paraelectric LN
functional: DFT (PBE)
energy difference ΔE with respect to the R3c phase: 29.56 meV/atom